Computed values

When the initial uptake of tricarbonyl(1,3-cyclohexadiene)ruthenium after the inhibitor (dimethylamino)trimethylsilane (100 Pa; a full layer wherever it stays) on Ru(0001) (bare) versus SiOCH, represented by methylated amorphous SiO₂ with 2.8 Si–CH₃ and 1.4 OH per nm² (precursor at 10 Pa) is calculated with transition-state theory on optB88-vdW//r²SCAN+rVV10 (no better than guessing on published processes) (remark: r2SCAN+rVV10 missed its lab check on sticking probabilities; first steps on ideal surfaces, not a film's selectivity; one patch of a glass that a learned potential made; the limits are for a further step that takes 1 s or no time; the slab may have a lower form; this approach missed its lab check on selectivity; uptake on Ru(0001) is rough; uptake on SiOCH may be too low), the lower limit of log10 of the uptake rate on Ru(0001) over that on SiOCH (150 °C) is 15.1, the lower limit of log10 of the uptake rate on Ru(0001) over that on SiOCH (250 °C) is 12.1, the lower limit of log10 of the uptake rate on Ru(0001) over that on SiOCH (350 °C) is 10.1, the upper limit of log10 of the uptake rate on Ru(0001) over that on SiOCH (150 °C) is 43.7, the upper limit of log10 of the uptake rate on Ru(0001) over that on SiOCH (250 °C) is 35.4 and the upper limit of log10 of the uptake rate on Ru(0001) over that on SiOCH (350 °C) is 29.8.